Ni2Si (P-62m)
functional: r2SCAN+rVV10
electronic DOS in a window of about ±0.2 eV centered on the Fermi energy: 0.337 states/eV per atom

ordered Hg0.5Zn0.5S (Cm), (010) surface, t_film = 9.8 Å
functional: HISS
valence band maximum below the vacuum level: 6.73 eV

Sn3TiS7Te (P3m1), point defect As(S) (site 2 of 7), substitution level 1/21
functional: MS-B86bl
electronic DOS in a window of about ±0.4 eV centered on the Fermi energy: 0.306 states/eV per atom

AlMn4Ge (Pmc21), point defect Zn(Al), substitution level 1/4
functional: r²SCAN
remark: doubtful: the cells may differ in a second way, such as a distortion that only some of them made, so their differences needn't come from the stated change
electronic DOS in a window of about ±0.4 eV centered on the Fermi energy: 0.585 states/eV per atom
spin polarization near the Fermi level: -38.03 %
net spin magnetic moment per cell: 54.14 Bohr magnetons
largest on-site spin moment: 3.636 Bohr magnetons

AuKRbP (Ama2), point defect Si(P), substitution level 1/8
functional: r²SCAN
substitution energy: 1.69 eV

Ni2PdPtSi2 (P4mm), point defect Si(Pt) (q = 0), periodic cell with 24 atoms
functional: LAK
electronic DOS in a window of about ±0.4 eV centered on the Fermi energy: 0.303 states/eV per atom

Hf12In3Ga (P4/mmm), Zr substituting for Hf (site 1 of 5), 1 in 24
functional: r²SCAN
unit-cell parameter a: 4.387 Å
c: 17.53 Å
average nearest-neighbor distance at the 12-coordinate dopant site: 3.123 Å
relative change in volume per atom: 0.160 %

InHf4GeN2 (P-6m2), point defect V(N) (q = 0), periodic cell with 32 atoms
functional: r²SCAN
mean radial displacement of the defect's first coordination shell (positive outward): 0.016 Å
maximum change in position of a host atom: 0.047 Å

AgLaSeTe (R-3m), (11-20) surface, t_film = 4.7 Å
functional: DFT-LDA
remark: doubtful: it includes the strain energy of another functional's geometry
E_surf: 0.46 J m⁻²

VHfTaC3 (I4mm), (100) surface, 4.7 Å film
functional: HSE
work function Φ: 3.96 eV

Al4P3As (P3m1)
functional: GGA-PBEsol
bulk elastic modulus: 83 GPa

LaInO (P4/nmm), neutral H interstitial, 24-atom cell
functional: optPBE-vdW
electronic DOS in a window of about ±0.4 eV centered on the Fermi energy: 0.390 states/eV per atom

In3MgBa (I-4m2), (100) surface, t_film = 9.5 Å
functional: mTASK
calculated band gap: 0.00 eV

ZnAg2SiO4 (I-4), (100) surface, t_film = 9.9 Å
functional: HSE
calculated band gap: 2.30 eV

Co4ZrMg (F-43m), point defect Sn(Mg), substitution level 1/4
functional: HSE
remark: doubtful: it includes the strain energy of another functional's geometry
substitution energy: -0.72 eV

BiLuO3 (Pnma), point defect Ti(Bi), 25% Ti-doped
functional: GGA-PBEsol
net spin magnetic moment per cell: 1 Bohr magnetons
largest on-site spin moment: 0.134 Bohr magnetons